According to transition-state theory with Eckart tunneling on ωB97M-V//ωB97X-D3(BJ), the gas-phase oxidative addition Rh(C2H4)(acac) + CH3OH → RhH(C2H4)(CH3O)(acac) (acac: acetylacetonate) (remark: this method missed its lab check on rates; may be far slower at low pressure) has a log₁₀[k∞(100 °C)/(cm³ molec⁻¹ s⁻¹)] of -16.9, a log₁₀[k∞(200 °C)/(cm³ molec⁻¹ s⁻¹)] of -16.5, a log₁₀[k∞(300 °C)/(cm³ molec⁻¹ s⁻¹)] of -16.2 and a log₁₀[k∞(400 °C)/(cm³ molec⁻¹ s⁻¹)] of -15.9.

According to rev-vdW-DF2, HCOO adsorbed on the Ru(0001) surface precovered with 4.9 × 10^14 C2H5/cm² (surface cell area 1.02 nm²) (remark: the layer has a lower arrangement that the search missed; the search may have missed a lower arrangement of the layer) has a d(O_ads–Ru_surf), shortest of 2.14 Å, an O–C bond length in the adsorbate of 1.27 Å and a C–H bond length in the adsorbate of 1.11 Å.

At the detailed balance with unit sticking on rev-vdW-DF2 level, the BCl3 adsorbate on Rh(100) (remark: this method missed its lab check on binding energies) shows a log10(k_des/s⁻¹) at 200 °C of -0.3, a log10(k_des/s⁻¹) at 300 °C of 2.6 and a log10(k_des/s⁻¹) at 400 °C of 4.5.

According to RPBE//rev-vdW-DF2, the surface reaction CHCN* → CHC* + N* over θ-CuAl2(101) (Al/Cu termination) (remark: not checked against measurements; the surface itself rearranges) has a ΔE_rxn (species adsorbed separately) of 0.52 eV.

According to PBE0-D3(BJ)/SMD//B3LYP-D4 with no outer waters and a literature proton hydration energy, the aqueous equilibrium [Ru(C2H3O2)2(H2O)4]⁺ ⇌ [Ru(C2H3O2)2(OH)(H2O)3] + H⁺ (ligand, in any protonation state: acetate) (remark: the same calculation in ωB97M-V/SMD missed its lab check; the method's mean absolute error on like measurements is 4.1 log units) has a negative base-10 logarithm of the acid dissociation constant at 25 °C of 1.6.

At the harmonic transition-state theory on RPBE//rev-vdW-DF2 level, the reaction Ru(dmbd)(CO)3* → Ru(dmbd)(CO)2* + CO* on Al-terminated RuAl(100) precovered with 6.2 CH3 per nm² (1.61 nm² cell, dmbd: 2,3-dimethylbutadiene) (remark: the barrier may be too high, as the path starts above the reactants' lowest state; a lower path may have been missed; DFT didn't follow the whole path; may be too fast, as any rise to the separated fragments isn't counted; the reactant is unbound in this method, so this means little) shows a log10 of the forward rate coefficient in s⁻¹ at 200 °C of -18.9, a log10 of the forward rate coefficient in s⁻¹ at 300 °C of -13.7 and a log10 of the forward rate coefficient in s⁻¹ at 400 °C of -10.0.

At the r2SCAN+rVV10 level, the reaction O-H* + O-SnI3* → (O)2SnI2* + HI (later ligand exchange; following O-H* + SnI4 → O-SnI3* + HI; the grafted Sn is bonded to one O and one OH of the surface) on hydroxylated rutile SnO2(110) with 4.7 terminal OH and 4.7 μ-OH per nm² (1.29 nm² surface cell) (remark: sensitive to the slab's thickness) shows a zero-point vibrational energy (ZPVE) correction to the reaction energy for forming the separated products of -0.15 eV.

According to RPBE//r2SCAN+rVV10, the removal of one surface atom as SiCl(g) on Si0.5Ge0.5(100) with the buckled-dimer p(2×2) reconstruction, originally bare, with an adsorbed Cl density of 4.9 atoms nm⁻² (1.23 nm² surface cell) (remark: not checked against measurements; an upper bound; one random arrangement of the alloy) has a minimum removal energy over the sites sampled, any ligands coming from the surface of 3.69 eV.

At the r2SCAN+rVV10 level, SOCl2 adsorbed on Ir(111), with a quarter layer of O in fcc hollows (2×2) (coverage 0.98 per nm², intact) (remark: at best metastable, as a reacted form is lower in r2SCAN+rVV10) shows a net charge of the adsorbed species by Bader partitioning of -0.07 e and an adsorbate-induced work function change of 0.09 eV.

At the ωB97M-V/SMD//B3LYP-D4 level, the aqueous cleavage of the Si-O bond of Si(OH)2-O in the ring Si(OH)2O(SiH2O)3 (a cluster model of SiO2) by HF with HCl (with 3 extra water molecules treated explicitly, 1 mol L⁻¹ preassembled etchant, via an associative pathway) (remark: this method missed its lab check) shows a Gibbs energy change ΔG for forming the prereaction complex from the separated reactants at 25 °C of 21.5 kJ/mol, a ΔG‡(TS1) relative to separated reactants (Si–F formation + 3 H transfers, 25 °C) of 51.7 kJ/mol, a ΔG of the first intermediate (adduct) vs. separated reactants at 25 °C of 15.0 kJ/mol, a Gibbs free energy of the second transition state (H transfer) relative to the separated reactants at 25 °C of 53.7 kJ/mol, a Gibbs free energy of the second intermediate (adduct) relative to the separated reactants at 25 °C of 43.7 kJ/mol and a Gibbs energy of the third reaction intermediate (adduct) minus the summed Gibbs energies of the individual reactants at 25 °C of 40.1 kJ/mol.

At the r2SCAN+rVV10 level, the reaction Se-Se + H2O → Se-OH + H-Se of one molecule with one Se-Se bond in amorphous As2Se3 network (at the bond giving the lowest saddle point located) (remark: barely checked against measurements; a learned potential made the glass; probably about 0.2 eV too low, to judge by coupled cluster on molecules) shows an E_act with respect to the molecule's most favorable state next to the bond of 1.38 eV.

At the harmonic transition-state theory on optB88-vdW//rev-vdW-DF2 level, the reaction Al(CH3)2Cl* → Al(CH3)2* + Cl* on Al/Co-terminated CoAl(110) precovered with 6.6 Cl per nm² (0.91 nm² cell) (remark: the same calculation in rev-vdW-DF2 missed its lab check on clean surfaces' barriers; the program warned about an electronic state; the layer rearranges into a higher form than its reference, and a lower one may exist; any barrier to entering the layer is left out; no saddle, and the path may rise further; may be too fast, as any rise to the separated fragments isn't counted) shows a log10 of the reactive sticking coefficient at 300 °C, neglecting site blocking by the layer of -7.6.

According to binary-encounter-Bethe (BEB) theory on G0W0 levels//ωB97X-D3(BJ), gaseous NbCl5(C2H4) (name: pentachloro(ethylene)niobium) (remark: not checked against measurements) has a total electron impact ionisation cross-section at 12 eV of 0.540 Å², a total electron impact ionisation cross-section at 15 eV of 3.94 Å², a total electron impact ionisation cross-section at 20 eV of 10.7 Å², a total electron impact ionisation cross-section at 30 eV of 19.5 Å², a total electron impact ionisation cross-section at 50 eV of 26.3 Å² and a total electron impact ionisation cross-section at 70 eV of 27.3 Å².

According to DFT-r2SCAN, O_i defect in amorphous Ga-Zn oxide, cation ratio Ga:Zn = 1:2 (mean of the values at the individual sites) (remark: a learned potential made the glass; not checked against measurements; it may sooner change its charge at most sites; a lower hop is often missed) has a lowest single-hop barrier (charge 0, the O-O bond passes to another pair of O) of 1.08 eV.

At the DFT-HSE06 level, a complex of a Hf-for-Al substitution and a missing Al atom in α-aluminum oxide (charge -3, spin 1/2, about C1 symmetry, nucleus: Al with 6 O at 1.81 to 2.03 Å, 3.57 Å from the atom with the most spin) (remark: the isotropic part lacks core polarization) shows an a_iso(²⁷Al) of 25.7 MHz and a ²⁷Al anisotropic hyperfine constant b (A∥ = a + 2b) of 1.10 MHz.

According to r2SCAN on HSE06 geometries, a complex of a P-for-Si substitution and an Y-for-Zr substitution in zircon (ZrSiO4) (charge +1, spin 1/2, about Cs symmetry, nucleus: Y with 8 O at 2.20 to 2.50 Å, part of the defect, 2.5 Å from the atom with the most spin) (remark: the isotropic part lacks core polarization) has a ⁸⁹Y isotropic hyperfine coupling constant of 2.23 MHz and a ⁸⁹Y dipolar hyperfine coupling constant T (A∥ = A_iso + 2T) of 0.07 MHz.